Simulation summary

compound & symmetry & case & theory & remark & result \\
\hline
ruthenium & Fm$\bar{3}$m & selenium on a ruthenium site at a coherent twin boundary (CTB) on (111) & PBEsol on r²SCAN geometries & not checked against measurements; the reference site may not be converged & ΔE$_{seg}$ (site adjacent to the fault plane, nearest position, negative = segregation favored) 0.258 eV; segregation energy at the lowest-energy site near the fault (negative = bound) -0.015 eV \\
Ti_Si in δ-Ni$_{2}$Si(100) (Ni termination, depth 3.1 Å) & - & b < a < c setting & BEEF-vdW on rescaled rev-vdW-DF2 geometries & the same calculation in rev-vdW-DF2 missed its lab check on pure metals & energy of the impurity at this site relative to the same kind of site 3.5 Å deep (negative means more stable here) -0.06 eV \\
cadmium telluride & F$\bar{4}$3m & Cd-site Hg at the (111) ISF, in the q = 0 charge state & PBEsol on r²SCAN geometries & not checked against measurements & ΔE$_{seg}$ (site adjacent to the fault plane, nearest position, negative = segregation favored) 0.006 eV; segregation energy at the lowest-energy site near the fault (negative = bound) 0.002 eV \\
AlN & P63mc & Sn on N's site at the prismatic stacking fault on (11-20), with a shift of 1/2[1-101], charge -1 & r²SCAN & not checked against measurements & ΔE$_{seg}$ (site adjacent to the fault plane, nearest position, negative = segregation favored) -1.973 eV \\
germanium & Fd$\bar{3}$m & Bi substituting for Ge at an extrinsic stacking fault (ESF) on (111), in the q = +1 charge state & r²SCAN (VASP) & not checked against measurements & ΔE$_{seg}$ (site adjacent to the fault plane, nearest position, negative = segregation favored) -0.013 eV; segregation energy at the lowest-energy site near the fault (negative = bound) -0.073 eV \\
Ge in place of one Al atom 2.9 Å below the Al-terminated NiAl(100) surface & - & - & BEEF-vdW on rescaled rev-vdW-DF2 geometries & the same calculation in rev-vdW-DF2 missed its lab check on pure metals & energy of the impurity at this site relative to the same kind of site 5.7 Å deep (negative means more stable here) 0.05 eV \\
gallium arsenide & F$\bar{4}$3m & Ga-site Sc at the (111) ISF, in the q = 0 charge state & r²SCAN (VASP) & not checked against measurements & ΔE$_{seg}$ (site adjacent to the fault plane, nearest position, negative = segregation favored) -0.123 eV; change in the fault energy per 1% of sites (of the Ga sites, estimated for a dilute random solution) -2.4 mJ/m² \\
gallium nitride & P6$_{3}$mc & Si_N at the (0001) I1 stacking fault, in the q = -1 charge state & HSE06 on r²SCAN geometries & not checked against measurements & dopant segregation energy at the site closest to the fault plane, taken from the side of the polar fault with the lower dopant energy, negative values meaning segregation is favored -0.081 eV \\
gold & Fm$\bar{3}$m & Au-site Se at the (111) ISF & RPBE on r²SCAN geometries & not checked against measurements; a lower structure may be missing & ΔE$_{seg}$ (site adjacent to the fault plane, nearest position, negative = segregation favored) -0.085 eV \\
F_Co defect 3.0 Å beneath the Co/Si-terminated (100) surface of CoSi & - & fluorine relaxes away from the ideal site & BEEF-vdW on rescaled rev-vdW-DF2 geometries & the same calculation in rev-vdW-DF2 missed its lab check on pure metals & energy of the impurity at this site relative to the same kind of site 4.3 Å deep (negative means more stable here) -0.53 eV \\
BP & F-43m & Si on P's site at the coherent twin boundary on (111), a rotation twin, charge -1 & PBEsol on rescaled r²SCAN geometries (VASP) & not checked against measurements; uncertain by about 0.005 eV from the potential step across the fault & dopant segregation energy at the site closest to the fault plane, taken from the side of the polar fault with the lower dopant energy, negative values meaning segregation is favored -0.057 eV \\
copper & Fm$\bar{3}$m & Cr substituting for Cu at an extrinsic stacking fault (ESF) on (111) & r²SCAN & not checked against measurements & ΔE$_{seg}$ (site adjacent to the fault plane, nearest position, negative = segregation favored) -0.011 eV \\
platinum & Fm$\bar{3}$m & Pt-site Au at the (111) ISF & RPBE on r²SCAN geometries & not checked against measurements & ΔE$_{seg}$ (site adjacent to the fault plane, nearest position, negative = segregation favored) -0.067 eV \\
aluminum antimonide & F$\bar{4}$3m & Al-site Ti at the (111) ISF, in the q = +1 charge state & HSE06 on r²SCAN geometries (VASP) & not checked against measurements; uncertain by about 0.005 eV from the potential step across the fault & dopant segregation energy at the site closest to the fault plane, taken from the side of the polar fault with the lower dopant energy, negative values meaning segregation is favored -0.044 eV \\
Si & Fd-3m & Sb on Si's site at the extrinsic stacking fault on (111), charge 0, with its carrier, as in a heavily doped crystal & PBEsol on rescaled r²SCAN geometries (VASP) & not checked against measurements & ΔE$_{seg}$ (site adjacent to the fault plane, nearest position, negative = segregation favored) 0.003 eV; segregation energy at the lowest-energy site near the fault (negative = bound) -0.035 eV \\
aluminum arsenide & F$\bar{4}$3m & As-site P at the (111) ISF, in the q = 0 charge state & PBEsol on r²SCAN geometries & not checked against measurements & ΔE$_{seg}$ (site adjacent to the fault plane, nearest position, negative = segregation favored) 0.004 eV; segregation energy at the lowest-energy site near the fault (negative = bound) 0.001 eV \\
indium phosphide & F$\bar{4}$3m & Zr substituting for In at the (110) antiphase boundary, after a lateral shift from the ideal structure, charge state +1 & r²SCAN & not checked against measurements; the reference site may not be converged & ΔE$_{seg}$ (site adjacent to the fault plane, nearest position, negative = segregation favored) 0.861 eV; segregation energy at the lowest-energy site near the fault (negative = bound) -0.025 eV \\
rhodium aluminide & Pm$\bar{3}$m & Ti substituting for Al at the (110) antiphase boundary, displacement vector 1/2[1$\bar{1}$1], after lateral displacement from the ideal structure & PBEsol on r²SCAN geometries & not checked against measurements & ΔE$_{seg}$ (site adjacent to the fault plane, nearest position, negative = segregation favored) -0.320 eV \\
iodine incorporated at one Si lattice site 2.7 Å beneath the IrSi(011) surface (Si-terminated) & - & b < a < c setting & rev-vdW-DF2 & this method missed its lab check on pure metals; a whole plane shifted sideways, so it may depend on the slab's size; reference state: a whole plane shifted sideways, so it may depend on the slab's size & energy of the impurity at this site relative to the same kind of site 4.5 Å deep (negative means more stable here) 0.55 eV \\
silicon carbide & F$\bar{4}$3m & Hf substituting for Si at the (110) antiphase boundary, after a lateral shift from the ideal structure, charge state 0 & HSE06 on r²SCAN geometries & not checked against measurements; the reference site may not be converged & ΔE$_{seg}$ (site adjacent to the fault plane, nearest position, negative = segregation favored) 0.680 eV; segregation energy at the lowest-energy site near the fault (negative = bound) -0.467 eV \\
ruthenium aluminide & Pm$\bar{3}$m & Zr substituting for Al at the unstable stacking fault for [001] slip on the (110) plane & RPBE on r²SCAN geometries & not checked against measurements; the reference site may not be converged; the straight path's top, though a path that relaxes sideways is lower & ΔE$_{seg}$ (site adjacent to the fault plane, nearest position, negative = segregation favored) 0.190 eV; segregation energy at the lowest-energy site near the fault (negative = bound) -0.004 eV \\
Mo & Im-3m & As on Mo's site at the top of the slip by 1/2[1-11] on (110) & RPBE on r²SCAN geometries & not checked against measurements; the reference site may not be converged & ΔE$_{seg}$ (site adjacent to the fault plane, nearest position, negative = segregation favored) -0.861 eV \\
InN & P63mc & N vacancy at the I2 stacking fault on (0001), charge +1 & HSE06 on r²SCAN geometries & not checked against measurements & dopant segregation energy at the site closest to the fault plane, taken from the side of the polar fault with the lower dopant energy, negative values meaning segregation is favored 0.036 eV; minimum segregation energy over sites near the planar fault, for the side of the polar fault on which the defect has the lower energy, negative if bound to the fault -0.007 eV \\
As in place of one N atom in the top plane of the TiN(100) surface & - & As relaxes off the site & rev-vdW-DF2 & this method missed its lab check on pure metals; reference state: run without spin, though it may be magnetic & energy of the impurity at this site relative to the same kind of site 4.3 Å deep (negative means more stable here) -5.33 eV \\
scandium trialuminide & Pm$\bar{3}$m & iron on a scandium site at a coherent twin boundary (CTB) on (111) & r²SCAN & not checked against measurements; the reference site may not be converged & ΔE$_{seg}$ (site adjacent to the fault plane, nearest position, negative = segregation favored) 0.053 eV; segregation energy at the lowest-energy site near the fault (negative = bound) -0.154 eV; Δγ per 1% of sites (dilute random solution estimate) -0.6 mJ/m² \\
cadmium sulfide & P6$_{3}$mc & Se_S at the (0001) I2 stacking fault, in the q = 0 charge state & PBEsol on r²SCAN geometries & not checked against measurements & ΔE$_{seg}$ (site adjacent to the fault plane, nearest position, negative = segregation favored) -0.008 eV \\
ZnTe & F-43m & As on Te's site at the intrinsic stacking fault on (111), charge -1 & r²SCAN & not checked against measurements & dopant segregation energy at the site closest to the fault plane, taken from the side of the polar fault with the lower dopant energy, negative values meaning segregation is favored 0.042 eV; minimum segregation energy over sites near the planar fault, for the side of the polar fault on which the defect has the lower energy, negative if bound to the fault 0.025 eV \\
gallium antimonide & F$\bar{4}$3m & Sc substituting for Ga at the (110) antiphase boundary, in the q = 0 charge state & r²SCAN (VASP) & not checked against measurements & ΔE$_{seg}$ (site adjacent to the fault plane, nearest position, negative = segregation favored) 0.542 eV; segregation energy at the lowest-energy site near the fault (negative = bound) -0.035 eV \\
Nb substituting for one Ni atom at a depth of 0.7 Å in Si-terminated NiSi$_{2}$(111) & - & - & RPBE on rescaled rev-vdW-DF2 geometries & the same calculation in rev-vdW-DF2 missed its lab check on pure metals; reference state: a whole plane shifted sideways, so it may depend on the slab's size & energy of the impurity at this site relative to the same kind of site 3.8 Å deep (negative means more stable here) -0.87 eV \\
Zn substituting for one Si atom at a depth of 0.4 Å in Sc-terminated ScSi(010) & - & axes c < a < b & r²SCAN+rVV10 on rescaled rev-vdW-DF2 geometries & the same calculation in rev-vdW-DF2 missed its lab check on pure metals; reference state: run without spin, though it may be magnetic & energy of the impurity at this site relative to the same kind of site 5.4 Å deep (negative means more stable here) -0.30 eV \\
I in place of one Si atom 2.6 Å below the Si-terminated MnP-type RhSi(011) surface & - & axes b < a < c & rev-vdW-DF2 & this method missed its lab check on pure metals; reference state: a whole plane shifted sideways, so it may depend on the slab's size & energy of the impurity at this site relative to the same kind of site 4.2 Å deep (negative means more stable here) 0.49 eV \\
tantalum & Im$\bar{3}$m & germanium on a tantalum site at a coherent twin boundary (CTB) on (112), with an in-plane translation away from the ideal structure & RPBE on r²SCAN geometries & not checked against measurements & ΔE$_{seg}$ (site adjacent to the fault plane, nearest position, negative = segregation favored) -0.138 eV \\